Simulation summary

formula & system & theory & remark & result \\
\hline
amorphous TiSi2O6 & reaction Ti-O + H2O → Ti-OH + H-O of one molecule with one Ti-O bond, at one 1.81 Å bond picked as typical, with the attacked Ti bonded to 4 O, and the leaving O to 1 Si and 1 Ti at an angle of 155° to the bond & PBE0-D3(BJ) on r2SCAN+rVV10 geometries & the same calculation in r2SCAN+rVV10 missed its lab check on reaction energies; a learned potential made the glass; the search is unsure in glasses with a metal; the attacked bond doesn't fully break & reaction energy ΔE referenced to the isolated molecule and the bare glass, negative if favorable 0.17 eV \\
clean ruthenium (0001) surface & reaction [C2H3N3]* + Ru(tmm)(CO)3 → [C2H3N3]Ru(tmm)(CO)2* + CO (Ru(tmm)(CO)3 = tricarbonyl(trimethylenemethane)ruthenium) at a full inhibitor layer of 1,2,4-triazole (bound by triazole → C2H3N3*; 3.8 per nm²), A = 1.57 nm² per cell & optB88-vdW//r2SCAN+rVV10 & not checked against measurements; the separated products may be too high & reaction energy from the separated reactants to the separated products 0.63 eV \\
O-transfer step from adsorbed HCHO to the Ir(111) surface, HCHO* → CH2* + O* & - & RPBE//rev-vdW-DF2 & not checked against measurements & ΔE_rxn (species adsorbed separately) -0.14 eV \\
chlorine-covered silicon (001) 2×1 surface & reaction SiH2(g) + Cl* → SiH2Cl* (insertion in a surface bond) at a surface Si atom, A = 2.36 nm² per surface cell & ωB97M-V//r2SCAN+rVV10 & not checked against measurements; a structure isn't fully relaxed & reaction energy relative to the separated reactants -2.62 eV \\
amorphous Al2O3 slab with an areal density of 7.2 OH per nm² & etch step *Al + *OH + HBr(g) → *Al-Br + H2O(g) (HBr turning OH into H2O), surface area of 1.11 nm² per cell & RPBE//r2SCAN+rVV10 & not checked against measurements; one patch of a glass that a learned potential made; other bonds change too; the surface is metastable, as it has a lower form & reaction energy from the separated reactants to the separated products -0.12 eV; reaction energy before product desorption, relative to the separated reactants -0.13 eV \\
formation of 2 CH3* from C2H6* on the Si termination of TiSi(210) (cell axes ordered b < c < a) & - & r2SCAN+rVV10//rev-vdW-DF2 & not checked against measurements & ΔE_rxn (species adsorbed separately) 0.45 eV \\
clean molybdenum (110) surface & reaction C4H10N* → C4H9N + H* at a full inhibitor layer of butylamine (bound by BuNH2 → C4H10N* + ½ H2; 5.9 per nm²), A = 1.54 nm² per cell & RPBE//r2SCAN+rVV10 & r2SCAN+rVV10 missed its lab check on layers' densities and losses & reaction energy ΔE, products in the adsorbed state 0.10 eV; ΔE_rxn (separated products) -0.30 eV; energy of desorption of the volatile product -0.40 eV \\
amorphous C96H54 (a-C:H, [H] = 36 at.%) & reaction C=C + H2O → C(OH)-CH of one molecule with one C=C bond, at one 1.34 Å bond picked as typical, with the attacked C bonded to 1 H and 2 C, and the double bond's other C to 1 H and 2 C at angles of 119° and 121° to the bond & rev-vdW-DF2 on r2SCAN+rVV10 geometries & the same calculation in r2SCAN+rVV10 missed its lab check on reaction energies; the glass is a bond-switching model & reaction energy ΔE referenced to the isolated molecule and the bare glass, negative if favorable 0.45 eV \\